Relaxed structures from a DFT study of these cases:
- H2 adsorbed on hydroxylated monoclinic ZrO2(-111), with 4.5 bridging OH per nm², carrying the product of Ru(dmbd)(CO)3 → Ru(dmbd)(CO)2* + CO
- the reaction Ru(dmbd)(CO)2* + H2 → Ru(dmbd)(CO)2(H2) (which leaves the surface) on hydroxylated monoclinic ZrO2(-111), with 4.5 bridging OH per nm², carrying the product of Ru(dmbd)(CO)3 → Ru(dmbd)(CO)2* + CO
- the reaction Ru(dmbd)(CO)2* + H2 → RuH(CO)2(dmbd·H)* on hydroxylated monoclinic ZrO2(-111), with 4.5 bridging OH per nm², carrying the product of Ru(dmbd)(CO)3 → Ru(dmbd)(CO)2* + CO
- the reaction Ru(dmbd)(CO)2* + H2 → Ru(dmbd)(CO)(H2)* + CO on hydroxylated monoclinic ZrO2(-111), with 4.5 bridging OH per nm², carrying the product of Ru(dmbd)(CO)3 → Ru(dmbd)(CO)2* + CO

They can include metastable forms and reference structures, such as a clean host or a free molecule. Learned potentials proposed many of the starting structures, and made any amorphous part.

A slab (C8H22O80RuZr36), relaxed in r2SCAN+rVV10 with the first 45 atoms held:
147
Lattice="11.9703 0 0 -4.9808 11.1149 0 0 0 30" pbc="T T F"
H 0.136 2.003 6.001
H 6.455 5.707 6.001
H 0.808 9.414 6
H 7.439 2.71 6.131
H 1.79 6.416 6.131
H -3.862 10.115 6.135
O -0.314 2.757 6.399
O 6.005 6.461 6.4
O 0.357 10.167 6.4
O 7.946 3.331 6.665
O 2.297 7.037 6.664
O -3.355 10.739 6.665
O 10.665 0.424 7.316
O 5.014 4.129 7.315
O -0.636 7.834 7.316
O 4.15 0.677 7.63
O 8.146 0.699 7.563
Zr 9.684 2.355 7.648
O -1.501 4.382 7.631
O 2.496 4.404 7.561
Zr 4.033 6.059 7.648
O -3.154 8.109 7.562
O 4.819 8.087 7.63
Zr -1.617 9.764 7.648
Zr 3.741 2.632 8.046
Zr -1.91 6.337 8.046
Zr 4.411 10.042 8.046
Zr 6.226 0.108 8.101
Zr 0.575 3.813 8.1
Zr 6.894 7.518 8.101
O 1.75 2.014 8.175
O 8.07 5.719 8.178
O 2.42 9.424 8.178
Zr 0.501 0.4 8.405
Zr 6.821 4.106 8.405
Zr 1.17 7.811 8.405
O 5.89 2.14 8.743
O 0.24 5.845 8.743
O 6.559 9.55 8.743
O -0.659 2.231 9.026
O 5.661 5.936 9.027
O 0.01 9.641 9.027
O 8.57 3.07 9.241
O 2.919 6.775 9.241
O -2.731 10.48 9.24
O 3.799 3.014 9.989
O -1.851 6.718 9.995
O 4.467 10.426 9.984
O 6.686 0.195 10.319
O 1.035 3.905 10.321
O 7.358 7.603 10.318
O 0.24 0.314 10.545
O 6.563 4.022 10.545
O 0.912 7.727 10.548
Zr 5.563 2.032 10.844
Zr 6.231 9.436 10.839
Zr -0.093 5.743 10.861
O 4.246 0.465 11.006
O -1.404 4.171 11.012
O 4.914 7.871 11.005
Zr -0.28 2.342 11.17
Zr 6.04 6.047 11.167
Zr 0.382 9.755 11.178
Zr 8.622 3.559 11.259
Zr 2.97 7.254 11.256
Zr -2.683 10.971 11.255
O 9.744 1.725 11.42
O 4.094 5.428 11.418
O -1.559 9.141 11.419
Zr 8.426 0.161 11.579
Zr 2.774 3.862 11.588
Zr -2.86 7.565 11.597
O 1.779 1.878 11.875
O 8.1 5.583 11.885
O 2.449 9.282 11.884
O 7.306 1.997 12.109
O 1.652 5.7 12.117
O -3.998 9.398 12.101
O 4.544 2.872 12.446
O 5.192 10.275 12.43
O -1.094 6.603 12.475
O -0.218 2.84 13.191
O 6.096 6.555 13.192
O 0.446 10.248 13.206
O 9.008 3.664 13.386
O 3.329 7.354 13.393
O -2.306 11.085 13.382
O 8.098 0.052 13.691
O 2.448 3.742 13.693
O -3.204 7.461 13.705
Zr 1.527 1.776 14.018
Zr 7.852 5.488 14.019
Zr 2.209 9.176 14.001
O 0.241 0.181 14.159
O 6.597 3.886 14.237
Zr 7.793 2.102 14.313
Zr 2.112 5.78 14.332
O 0.943 7.613 14.35
Zr -3.578 9.495 14.296
Zr 4.615 3.253 14.382
Zr 5.26 10.674 14.362
Zr -1.055 6.972 14.451
O 9.843 1.519 14.789
Zr -1.334 3.552 14.781
O 0.189 5.179 14.828
O 4.203 5.209 14.767
Zr 4.969 7.233 14.783
O -1.474 8.969 14.775
Zr -0.741 10.933 14.797
O 5.886 1.507 14.915
O 6.5 8.912 14.867
O 3.335 1.75 15.114
O -2.333 5.455 15.104
O 3.997 9.151 15.094
O 1.194 10.177 15.749
H 1.516 11.101 15.745
O 0.392 2.535 15.758
O 6.711 6.268 15.76
O 8.669 3.156 16.026
O 3.001 6.786 16.033
O -2.784 10.554 15.978
H 0.907 3.096 16.348
H 7.221 6.882 16.3
H 1.746 0.157 16.436
H 8.232 3.924 16.413
H 2.508 7.49 16.475
O -0.775 7.211 16.996
H 3.724 11.077 16.959
C -0.248 8.197 17.342
H 3.339 8.873 17.499
H 7.939 1.339 17.762
Ru 0.594 9.771 17.843
C 8.405 0.368 17.928
C -0.929 10.864 18.069
C 2.64 9.094 18.299
O 3.211 0.416 18.495
H 9.326 0.541 18.494
C 2.552 10.492 18.635
H 2.606 8.345 19.082
H 6.566 1.9 19.239
C 1.535 10.867 19.539
C 6.277 1.162 19.986
C 0.678 9.774 19.973
H 5.227 1.315 20.236
H 1.135 8.862 20.342
H -0.203 10.064 20.537
H 6.86 1.36 20.891

A slab (C8H24O80RuZr36), relaxed in r2SCAN+rVV10 with the first 45 atoms held:
149
Lattice="11.9703 0 0 -4.9808 11.1149 0 0 0 30" pbc="T T F"
H 0.136 2.003 6.001
H 6.455 5.707 6.001
H 0.808 9.414 6
H 7.439 2.71 6.131
H 1.79 6.416 6.131
H -3.862 10.115 6.135
O -0.314 2.757 6.399
O 6.005 6.461 6.4
O 0.357 10.167 6.4
O 7.946 3.331 6.665
O 2.297 7.037 6.664
O -3.355 10.739 6.665
O 10.665 0.424 7.316
O 5.014 4.129 7.315
O -0.636 7.834 7.316
O 4.15 0.677 7.63
O 8.146 0.699 7.563
Zr 9.684 2.355 7.648
O -1.501 4.382 7.631
O 2.496 4.404 7.561
Zr 4.033 6.059 7.648
O -3.154 8.109 7.562
O 4.819 8.087 7.63
Zr -1.617 9.764 7.648
Zr 3.741 2.632 8.046
Zr -1.91 6.337 8.046
Zr 4.411 10.042 8.046
Zr 6.226 0.108 8.101
Zr 0.575 3.813 8.1
Zr 6.894 7.518 8.101
O 1.75 2.014 8.175
O 8.07 5.719 8.178
O 2.42 9.424 8.178
Zr 0.501 0.4 8.405
Zr 6.821 4.106 8.405
Zr 1.17 7.811 8.405
O 5.89 2.14 8.743
O 0.24 5.845 8.743
O 6.559 9.55 8.743
O -0.659 2.231 9.026
O 5.661 5.936 9.027
O 0.01 9.641 9.027
O 8.57 3.07 9.241
O 2.919 6.775 9.241
O -2.731 10.48 9.24
O 3.798 3.015 9.991
O -1.851 6.716 9.995
O 4.468 10.427 9.983
O 6.684 0.197 10.319
O 1.037 3.905 10.323
O 7.358 7.602 10.316
O 0.24 0.314 10.545
O 6.563 4.022 10.545
O 0.912 7.726 10.548
Zr 5.56 2.034 10.848
Zr 6.232 9.436 10.839
Zr -0.092 5.742 10.861
O 4.245 0.465 11.007
O -1.403 4.172 11.012
O 4.914 7.871 11.003
Zr -0.279 2.342 11.17
Zr 6.04 6.047 11.166
Zr 0.382 9.755 11.176
Zr 8.622 3.559 11.258
Zr 2.97 7.254 11.254
Zr -2.683 10.97 11.255
O 9.745 1.726 11.421
O 4.094 5.429 11.418
O -1.56 9.14 11.418
Zr 8.425 0.162 11.576
Zr 2.778 3.86 11.594
Zr -2.861 7.564 11.597
O 1.779 1.878 11.877
O 8.101 5.582 11.884
O 2.448 9.283 11.879
O 7.307 1.998 12.108
O 1.653 5.7 12.12
O -3.999 9.396 12.1
O 5.191 10.273 12.429
O 4.544 2.871 12.453
O -1.092 6.603 12.477
O -0.219 2.841 13.192
O 6.101 6.561 13.188
O 0.444 10.244 13.204
O 9.008 3.666 13.386
O 3.326 7.36 13.39
O -2.309 11.081 13.383
O 8.098 0.052 13.688
O 2.446 3.74 13.7
O -3.205 7.459 13.705
Zr 1.526 1.774 14.019
Zr 7.851 5.488 14.017
Zr 2.208 9.177 13.996
O 0.237 0.18 14.157
O 6.596 3.887 14.234
Zr 7.792 2.103 14.309
Zr 2.113 5.781 14.329
Zr -3.58 9.493 14.295
Zr 4.614 3.254 14.399
O 0.944 7.613 14.359
Zr 5.257 10.675 14.361
Zr -1.055 6.971 14.451
O 4.203 5.221 14.74
O 9.841 1.521 14.789
Zr -1.335 3.552 14.781
O 0.187 5.181 14.832
Zr 4.968 7.24 14.774
O -1.476 8.968 14.773
Zr -0.742 10.928 14.797
O 5.89 1.498 14.906
O 6.497 8.911 14.865
O 3.334 1.741 15.112
O -2.334 5.456 15.107
O 3.994 9.152 15.095
O 1.204 10.179 15.741
H 1.517 11.107 15.721
O 0.39 2.533 15.759
O 6.701 6.262 15.763
O 8.662 3.156 16.027
O 3.01 6.779 16.036
O -2.797 10.546 15.979
H 0.906 3.092 16.349
H 7.212 6.876 16.302
H 1.73 0.15 16.433
H 8.223 3.924 16.411
H 2.512 7.481 16.473
H 5.027 3.935 16.857
H 5.039 3.19 16.955
O -0.795 7.254 17.018
H 3.765 10.99 16.961
C -0.282 8.25 17.351
H 3.289 8.829 17.547
H 8.013 1.307 17.699
Ru 0.572 9.829 17.828
C 8.442 0.327 17.907
C -0.92 10.971 18.013
C 2.586 9.094 18.33
O 3.239 0.559 18.421
H 9.355 0.49 18.489
C 2.543 10.504 18.627
H 2.515 8.367 19.131
H 6.669 1.959 19.164
C 1.528 10.938 19.507
C 6.316 1.252 19.914
C 0.629 9.887 19.959
H 5.265 1.457 20.119
H 1.051 8.971 20.361
H -0.249 10.22 20.503
H 6.871 1.445 20.838

A slab (C8H22O80RuZr36), relaxed in r2SCAN+rVV10 with the first 45 atoms held:
147
Lattice="11.9703 0 0 -4.9808 11.1149 0 0 0 30" pbc="T T F"
H 0.136 2.003 6.001
H 6.455 5.707 6.001
H 0.808 9.414 6
H 7.439 2.71 6.131
H 1.79 6.416 6.131
H -3.862 10.115 6.135
O -0.314 2.757 6.399
O 6.005 6.461 6.4
O 0.357 10.167 6.4
O 7.946 3.331 6.665
O 2.297 7.037 6.664
O -3.355 10.739 6.665
O 10.665 0.424 7.316
O 5.014 4.129 7.315
O -0.636 7.834 7.316
O 4.15 0.677 7.63
O 8.146 0.699 7.563
Zr 9.684 2.355 7.648
O -1.501 4.382 7.631
O 2.496 4.404 7.561
Zr 4.033 6.059 7.648
O -3.154 8.109 7.562
O 4.819 8.087 7.63
Zr -1.617 9.764 7.648
Zr 3.741 2.632 8.046
Zr -1.91 6.337 8.046
Zr 4.411 10.042 8.046
Zr 6.226 0.108 8.101
Zr 0.575 3.813 8.1
Zr 6.894 7.518 8.101
O 1.75 2.014 8.175
O 8.07 5.719 8.178
O 2.42 9.424 8.178
Zr 0.501 0.4 8.405
Zr 6.821 4.106 8.405
Zr 1.17 7.811 8.405
O 5.89 2.14 8.743
O 0.24 5.845 8.743
O 6.559 9.55 8.743
O -0.659 2.231 9.026
O 5.661 5.936 9.027
O 0.01 9.641 9.027
O 8.57 3.07 9.241
O 2.919 6.775 9.241
O -2.731 10.48 9.24
O 3.797 3.013 9.989
O -1.853 6.716 9.996
O 4.468 10.423 9.986
O 6.685 0.195 10.318
O 1.034 3.906 10.322
O 7.359 7.604 10.321
O 0.24 0.313 10.545
O 6.563 4.022 10.546
O 0.912 7.725 10.547
Zr 5.562 2.031 10.844
Zr 6.232 9.437 10.843
Zr -0.095 5.743 10.86
O 4.245 0.466 11.008
O -1.404 4.171 11.017
O 4.917 7.87 11.009
Zr -0.281 2.342 11.17
Zr 6.042 6.046 11.171
Zr 0.382 9.752 11.172
Zr 8.62 3.558 11.261
Zr 2.972 7.251 11.253
Zr -2.684 10.969 11.255
O 9.744 1.725 11.417
O 4.094 5.427 11.415
O -1.562 9.141 11.414
Zr 8.427 0.162 11.579
Zr 2.773 3.862 11.588
Zr -2.861 7.565 11.603
O 1.775 1.878 11.877
O 8.1 5.581 11.889
O 2.454 9.278 11.873
O 7.304 1.995 12.108
O 1.653 5.703 12.121
O -3.997 9.399 12.111
O 4.542 2.875 12.443
O 5.197 10.279 12.436
O -1.091 6.606 12.474
O -0.225 2.832 13.194
O 6.093 6.541 13.196
O 0.449 10.237 13.193
O 8.998 3.656 13.388
O 3.333 7.356 13.393
O -2.311 11.086 13.383
O 8.092 0.045 13.689
O 2.445 3.745 13.689
O -3.207 7.456 13.71
Zr 1.518 1.78 14.022
Zr 7.848 5.481 14.024
Zr 2.214 9.171 13.983
O 0.25 0.174 14.2
Zr 7.784 2.095 14.319
O 6.592 3.878 14.254
Zr 2.118 5.782 14.333
Zr -3.566 9.493 14.311
Zr 4.606 3.252 14.381
Zr -1.052 6.966 14.449
O 0.952 7.608 14.365
Zr 5.259 10.669 14.374
O 9.839 1.513 14.782
Zr -1.343 3.546 14.786
O 0.193 5.179 14.828
O 4.193 5.208 14.775
Zr 4.974 7.238 14.792
O -1.463 8.963 14.755
Zr -0.737 10.946 14.775
O 5.864 1.484 14.88
O 6.502 8.904 14.87
O 3.323 1.757 15.115
O -2.332 5.447 15.101
O 3.99 9.154 15.104
O 1.181 10.132 15.747
O 0.385 2.543 15.759
O 6.71 6.263 15.763
H 1.542 11.038 15.785
O 8.665 3.135 16.027
O 3.043 6.81 16.045
O -2.716 10.544 15.996
H 7.22 6.86 16.32
H 0.894 3.102 16.355
H 8.217 3.881 16.443
H 2.59 7.564 16.44
H 1.826 0.144 16.471
O -0.811 7.186 16.989
C -0.236 8.126 17.376
H 7.625 0.052 17.841
H 6.419 1.337 17.766
Ru 0.593 9.765 17.824
C 6.663 0.402 18.284
C -0.915 10.56 18.408
O -1.852 11.079 18.841
H 1.929 8.736 19.55
C 6.821 0.576 19.756
H 8.267 2.152 19.771
C 1.07 9.397 19.808
H 6.611 2.696 19.942
C 7.308 1.906 20.239
H 0.384 8.796 20.408
C 1.531 10.626 20.52
H 7.434 1.956 21.319
C 1.62 10.542 22.011
H 2.278 9.721 22.315
H 0.637 10.325 22.442
H 6.974 0.341 22.469

A slab (C8H24O80RuZr36), relaxed in r2SCAN+rVV10 with the first 45 atoms held:
149
Lattice="11.9703 0 0 -4.9808 11.1149 0 0 0 30" pbc="T T F"
H 0.136 2.003 6.001
H 6.455 5.707 6.001
H 0.808 9.414 6
H 7.439 2.71 6.131
H 1.79 6.416 6.131
H -3.862 10.115 6.135
O -0.314 2.757 6.399
O 6.005 6.461 6.4
O 0.357 10.167 6.4
O 7.946 3.331 6.665
O 2.297 7.037 6.664
O -3.355 10.739 6.665
O 10.665 0.424 7.316
O 5.014 4.129 7.315
O -0.636 7.834 7.316
O 4.15 0.677 7.63
O 8.146 0.699 7.563
Zr 9.684 2.355 7.648
O -1.501 4.382 7.631
O 2.496 4.404 7.561
Zr 4.033 6.059 7.648
O -3.154 8.109 7.562
O 4.819 8.087 7.63
Zr -1.617 9.764 7.648
Zr 3.741 2.632 8.046
Zr -1.91 6.337 8.046
Zr 4.411 10.042 8.046
Zr 6.226 0.108 8.101
Zr 0.575 3.813 8.1
Zr 6.894 7.518 8.101
O 1.75 2.014 8.175
O 8.07 5.719 8.178
O 2.42 9.424 8.178
Zr 0.501 0.4 8.405
Zr 6.821 4.106 8.405
Zr 1.17 7.811 8.405
O 5.89 2.14 8.743
O 0.24 5.845 8.743
O 6.559 9.55 8.743
O -0.659 2.231 9.026
O 5.661 5.936 9.027
O 0.01 9.641 9.027
O 8.57 3.07 9.241
O 2.919 6.775 9.241
O -2.731 10.48 9.24
O 3.798 3.015 9.991
O -1.851 6.717 9.995
O 4.467 10.426 9.984
O 6.684 0.196 10.319
O 1.037 3.905 10.323
O 7.359 7.603 10.317
O 0.24 0.314 10.545
O 6.563 4.022 10.545
O 0.912 7.726 10.548
Zr 5.56 2.033 10.848
Zr 6.232 9.435 10.839
Zr -0.093 5.742 10.861
O 4.245 0.465 11.006
O -1.403 4.172 11.012
O 4.914 7.871 11.003
Zr -0.279 2.342 11.17
Zr 6.04 6.047 11.167
Zr 0.382 9.754 11.176
Zr 8.622 3.559 11.258
Zr 2.97 7.255 11.254
Zr -2.683 10.97 11.255
O 9.745 1.725 11.42
O 4.094 5.429 11.418
O -1.56 9.14 11.418
Zr 8.425 0.162 11.576
Zr 2.778 3.861 11.594
Zr -2.86 7.564 11.597
O 1.779 1.878 11.877
O 8.1 5.582 11.884
O 2.448 9.283 11.88
O 7.307 1.998 12.108
O 1.654 5.7 12.12
O -3.999 9.396 12.101
O 5.191 10.274 12.429
O 4.543 2.871 12.453
O -1.092 6.603 12.476
O -0.22 2.84 13.192
O 6.101 6.561 13.188
O 0.444 10.244 13.204
O 9.008 3.665 13.386
O 3.326 7.362 13.391
O -2.309 11.081 13.382
O 8.098 0.052 13.688
O 2.445 3.74 13.7
O -3.205 7.459 13.705
Zr 1.526 1.775 14.019
Zr 7.85 5.487 14.017
Zr 2.207 9.178 13.998
O 0.239 0.18 14.16
O 6.595 3.886 14.232
Zr 7.791 2.102 14.309
Zr 2.112 5.782 14.329
Zr -3.579 9.493 14.295
Zr 4.613 3.255 14.398
O 0.943 7.613 14.357
Zr 5.258 10.675 14.361
Zr -1.055 6.97 14.451
O 4.203 5.221 14.739
O 9.841 1.52 14.79
Zr -1.336 3.552 14.781
O 0.188 5.18 14.83
Zr 4.968 7.241 14.774
O -1.476 8.967 14.774
Zr -0.742 10.929 14.795
O 5.889 1.498 14.907
O 6.497 8.91 14.866
O 3.333 1.742 15.112
O -2.335 5.455 15.106
O 3.995 9.153 15.096
O 1.198 10.179 15.745
H 1.515 11.105 15.73
O 0.389 2.534 15.759
O 6.7 6.261 15.763
O 8.66 3.156 16.026
O 3.009 6.779 16.035
O -2.791 10.548 15.979
H 0.905 3.097 16.346
H 7.211 6.873 16.304
H 1.737 0.155 16.43
H 8.221 3.924 16.41
H 2.513 7.481 16.477
H 5.04 3.939 16.855
H 5.064 3.194 16.952
O -0.787 7.232 17.01
H 3.777 11.031 16.985
C -0.265 8.223 17.345
H 3.316 8.856 17.519
H 7.949 1.315 17.704
Ru 0.584 9.801 17.836
C 8.418 0.356 17.925
C -0.919 10.924 18.04
C 2.616 9.095 18.312
O 3.234 0.501 18.453
H 9.312 0.563 18.52
C 2.546 10.498 18.634
H 2.565 8.354 19.102
H 6.623 1.926 19.218
C 1.528 10.897 19.528
C 6.293 1.199 19.96
C 0.652 9.822 19.966
H 5.241 1.381 20.182
H 1.092 8.907 20.349
H -0.229 10.13 20.52
H 6.857 1.388 20.88

A slab (C8H24O80RuZr36), relaxed in r2SCAN+rVV10 with the first 45 atoms held:
149
Lattice="11.9703 0 0 -4.9808 11.1149 0 0 0 30" pbc="T T F"
H 0.136 2.003 6.001
H 6.455 5.707 6.001
H 0.808 9.414 6
H 7.439 2.71 6.131
H 1.79 6.416 6.131
H -3.862 10.115 6.135
O -0.314 2.757 6.399
O 6.005 6.461 6.4
O 0.357 10.167 6.4
O 7.946 3.331 6.665
O 2.297 7.037 6.664
O -3.355 10.739 6.665
O 10.665 0.424 7.316
O 5.014 4.129 7.315
O -0.636 7.834 7.316
O 4.15 0.677 7.63
O 8.146 0.699 7.563
Zr 9.684 2.355 7.648
O -1.501 4.382 7.631
O 2.496 4.404 7.561
Zr 4.033 6.059 7.648
O -3.154 8.109 7.562
O 4.819 8.087 7.63
Zr -1.617 9.764 7.648
Zr 3.741 2.632 8.046
Zr -1.91 6.337 8.046
Zr 4.411 10.042 8.046
Zr 6.226 0.108 8.101
Zr 0.575 3.813 8.1
Zr 6.894 7.518 8.101
O 1.75 2.014 8.175
O 8.07 5.719 8.178
O 2.42 9.424 8.178
Zr 0.501 0.4 8.405
Zr 6.821 4.106 8.405
Zr 1.17 7.811 8.405
O 5.89 2.14 8.743
O 0.24 5.845 8.743
O 6.559 9.55 8.743
O -0.659 2.231 9.026
O 5.661 5.936 9.027
O 0.01 9.641 9.027
O 8.57 3.07 9.241
O 2.919 6.775 9.241
O -2.731 10.48 9.24
O 3.79 2.999 9.999
O -1.847 6.724 9.995
O 4.461 10.424 9.978
O 6.677 0.2 10.309
O 1.04 3.896 10.337
O 7.354 7.59 10.306
O 0.245 0.322 10.542
O 6.563 4.02 10.546
O 0.913 7.721 10.543
Zr 6.235 9.433 10.837
Zr 5.551 2.031 10.851
Zr -0.097 5.745 10.872
O 4.239 0.461 11.039
O -1.398 4.176 11.027
O 4.92 7.872 11.033
Zr 0.396 9.743 11.136
Zr -0.276 2.339 11.175
Zr 6.045 6.039 11.166
Zr 2.977 7.242 11.247
Zr 8.621 3.565 11.255
Zr -2.694 10.951 11.28
O 9.737 1.741 11.4
O 4.085 5.416 11.403
O -1.544 9.145 11.439
Zr 8.428 0.173 11.567
Zr 2.776 3.848 11.614
Zr -2.864 7.573 11.594
O 1.775 1.852 11.92
O 8.111 5.59 11.883
O 2.467 9.275 11.856
O 7.302 2.001 12.108
O 1.654 5.697 12.13
O -4.006 9.39 12.064
O 5.22 10.357 12.404
O 4.548 2.873 12.472
O -1.085 6.624 12.482
O 0.506 10.278 13.149
O -0.237 2.791 13.21
O 6.081 6.463 13.183
O 8.988 3.669 13.384
O 3.333 7.361 13.39
O -2.383 11.04 13.477
O 8.096 0.042 13.675
O 2.434 3.729 13.723
O -3.18 7.467 13.705
Zr 7.833 5.484 14.022
Zr 2.243 9.161 13.981
Zr 1.497 1.757 14.07
Zr 7.806 2.107 14.303
O 6.591 3.881 14.309
Zr 2.095 5.782 14.332
O 0.93 7.636 14.326
Zr 5.242 10.661 14.35
O 0.262 0.142 14.448
Zr 4.597 3.252 14.423
Zr -3.609 9.422 14.408
Zr -1.07 7.012 14.463
O 6.354 8.831 14.562
Zr -0.604 10.965 14.669
O 9.822 1.528 14.773
Zr -1.347 3.57 14.792
O 0.169 5.218 14.812
O 4.184 5.206 14.77
Zr 4.964 7.243 14.765
O 5.888 1.479 14.87
O -1.458 9.075 14.85
O 3.327 1.689 15.123
O -2.333 5.469 15.09
O 3.963 9.181 15.143
O 1.211 10.127 15.731
O 0.367 2.608 15.77
O 6.74 6.355 15.755
H 1.634 10.998 15.804
O 8.692 3.171 16.032
O 2.984 6.803 16.03
H 7.29 7.028 16.187
H 0.871 3.102 16.422
H 8.261 3.944 16.416
H 2.495 7.522 16.449
O -3.598 9.194 16.41
H 4.963 3.897 16.872
H 7.607 9.428 16.941
H 4.961 3.151 16.965
O -0.845 7.208 16.99
H 3.617 10.991 17.082
C -0.42 8.245 17.316
H 7.771 1.36 17.599
Ru 0.33 9.883 17.749
C -1.27 10.897 17.697
H 3.044 8.875 17.79
C 8.185 0.411 17.941
O 2.771 0.397 17.959
C 2.286 9.218 18.489
H 9.029 0.652 18.595
C 2.224 10.649 18.657
H 6.349 2.141 18.917
H 2.142 8.564 19.341
C 6.112 0.04 19.395
C 5.883 1.495 19.66
H 4.816 1.718 19.697
C 0.192 10.139 19.855
H -0.733 10.515 20.282
H 0.575 9.271 20.382
H 6.303 1.76 20.636

A slab (C8H22O80RuZr36), relaxed in r2SCAN+rVV10 with the first 45 atoms held:
147
Lattice="11.9703 0 0 -4.9808 11.1149 0 0 0 30" pbc="T T F"
H 0.136 2.003 6.001
H 6.455 5.707 6.001
H 0.808 9.414 6
H 7.439 2.71 6.131
H 1.79 6.416 6.131
H -3.862 10.115 6.135
O -0.314 2.757 6.399
O 6.005 6.461 6.4
O 0.357 10.167 6.4
O 7.946 3.331 6.665
O 2.297 7.037 6.664
O -3.355 10.739 6.665
O 10.665 0.424 7.316
O 5.014 4.129 7.315
O -0.636 7.834 7.316
O 4.15 0.677 7.63
O 8.146 0.699 7.563
Zr 9.684 2.355 7.648
O -1.501 4.382 7.631
O 2.496 4.404 7.561
Zr 4.033 6.059 7.648
O -3.154 8.109 7.562
O 4.819 8.087 7.63
Zr -1.617 9.764 7.648
Zr 3.741 2.632 8.046
Zr -1.91 6.337 8.046
Zr 4.411 10.042 8.046
Zr 6.226 0.108 8.101
Zr 0.575 3.813 8.1
Zr 6.894 7.518 8.101
O 1.75 2.014 8.175
O 8.07 5.719 8.178
O 2.42 9.424 8.178
Zr 0.501 0.4 8.405
Zr 6.821 4.106 8.405
Zr 1.17 7.811 8.405
O 5.89 2.14 8.743
O 0.24 5.845 8.743
O 6.559 9.55 8.743
O -0.659 2.231 9.026
O 5.661 5.936 9.027
O 0.01 9.641 9.027
O 8.57 3.07 9.241
O 2.919 6.775 9.241
O -2.731 10.48 9.24
O 3.799 3.014 9.989
O -1.851 6.718 9.995
O 4.466 10.425 9.985
O 6.685 0.195 10.319
O 1.035 3.905 10.321
O 7.358 7.603 10.318
O 0.24 0.314 10.545
O 6.563 4.022 10.545
O 0.912 7.727 10.548
Zr 5.563 2.031 10.844
Zr 6.231 9.436 10.839
Zr -0.094 5.743 10.861
O 4.246 0.465 11.006
O -1.404 4.171 11.012
O 4.914 7.871 11.005
Zr -0.28 2.342 11.169
Zr 6.04 6.047 11.168
Zr 0.382 9.754 11.178
Zr 8.622 3.559 11.259
Zr 2.97 7.254 11.256
Zr -2.683 10.97 11.255
O 9.744 1.725 11.42
O 4.094 5.428 11.418
O -1.56 9.141 11.419
Zr 8.426 0.161 11.579
Zr 2.774 3.862 11.588
Zr -2.86 7.565 11.598
O 1.779 1.878 11.875
O 8.1 5.583 11.885
O 2.448 9.282 11.885
O 7.305 1.996 12.109
O 1.652 5.7 12.117
O -3.998 9.398 12.102
O 4.544 2.872 12.445
O 5.192 10.275 12.43
O -1.093 6.604 12.475
O -0.219 2.839 13.191
O 6.096 6.554 13.192
O 0.445 10.248 13.207
O 9.007 3.663 13.385
O 3.329 7.354 13.393
O -2.307 11.084 13.382
O 8.097 0.052 13.692
O 2.448 3.742 13.692
O -3.204 7.46 13.705
Zr 1.526 1.776 14.018
Zr 7.851 5.488 14.019
Zr 2.208 9.176 14.001
O 0.241 0.18 14.162
O 6.597 3.886 14.237
Zr 7.792 2.102 14.313
Zr 2.114 5.78 14.332
Zr -3.577 9.494 14.297
Zr 4.614 3.253 14.382
O 0.943 7.613 14.351
Zr 5.26 10.674 14.363
Zr -1.054 6.97 14.451
O 9.843 1.519 14.789
Zr -1.335 3.552 14.78
O 0.19 5.178 14.825
O 4.203 5.209 14.767
Zr 4.969 7.234 14.783
O -1.474 8.968 14.776
Zr -0.742 10.933 14.796
O 5.885 1.508 14.915
O 6.5 8.911 14.868
O 3.334 1.75 15.114
O -2.333 5.454 15.103
O 3.997 9.151 15.094
O 0.392 2.536 15.758
O 6.711 6.268 15.76
O 1.189 10.176 15.753
H 1.513 11.099 15.754
O 8.668 3.156 16.026
O 3.004 6.787 16.033
O -2.779 10.555 15.978
H 0.906 3.098 16.346
H 7.222 6.882 16.3
H 1.752 0.158 16.436
H 8.231 3.923 16.414
H 2.512 7.49 16.478
H 8.684 0.002 16.962
O -0.766 7.192 16.99
C -0.234 8.173 17.34
H 3.359 8.896 17.477
H 7.901 1.352 17.792
Ru 0.604 9.747 17.849
C 8.385 0.388 17.939
C -0.929 10.824 18.089
C 2.663 9.095 18.285
O 3.204 0.36 18.523
H 9.308 0.568 18.499
C 2.554 10.488 18.639
H 2.648 8.336 19.06
H 6.532 1.872 19.287
C 1.536 10.834 19.555
C 6.259 1.118 20.023
C 0.699 9.721 19.977
H 5.208 1.25 20.281
H 1.172 8.812 20.332
H -0.184 9.989 20.548
H 6.843 1.311 20.929
